GaN (gallium(III) nitride), calcium substituting for gallium next to arsenic substituting for nitrogen, charge 0, spin 1/2, about C3v symmetry, nucleus: Ga with 4 N at 1.94 to 1.95 Å, 4.52 Å from the atom with the most spin, mean of 6 alike; DD-PBE0 on HSE06 geometries (remark: the isotropic part lacks core polarization); A_iso(⁶⁹Ga) -5.58 MHz; dipolar hyperfine coupling T(⁶⁹Ga) (A∥ = A_iso + 2T) 1.18 MHz
monoclinic gallium(III) oxide, lithium substituting for gallium next to beryllium substituting for gallium, charge -2, spin 1/2, on the Ga site with 4 O at a mean 1.84 Å and the Ga site with 6 O at a mean 2.00 Å, about C1 symmetry, nucleus: Ga with 4 O at 1.82 to 1.88 Å, 1.88 Å from the atom with the most spin; PBEsol on HSE06 geometries (remark: the isotropic part lacks core polarization); A_iso(⁶⁹Ga) -86.5 MHz; dipolar hyperfine coupling T(⁶⁹Ga) (A∥ = A_iso + 2T) 1.67 MHz
GaAs (gallium(III) arsenide), tungsten substituting for gallium, charge 0, spin 1/2, about D2d symmetry, nucleus: Ga with 4 As at 2.45 to 2.47 Å, 4.02 Å from the atom with the most spin, mean of 4 alike; DD-PBE0 on HSE06 geometries (remark: the ground state is unsure; the isotropic part lacks core polarization); A_iso(⁶⁹Ga) 145 MHz; dipolar hyperfine coupling T(⁶⁹Ga) (A∥ = A_iso + 2T) 6.42 MHz
GaP (gallium(III) phosphide), phosphorus on the gallium site, charge -1, spin 1/2, about C3v symmetry, nucleus: Ga with 4 P at 2.35 to 2.36 Å, 6.93 Å from the atom with the most spin, mean of 3 alike; HSE (remark: rough, as it's sensitive to the k-mesh; the isotropic part lacks core polarization); A_iso(⁶⁹Ga) 22.0 MHz; dipolar hyperfine coupling T(⁶⁹Ga) (A∥ = A_iso + 2T) 1.03 MHz